Zn6AgCa12 [Im-3]; r²SCAN; atomic volume: 30 Å³/atom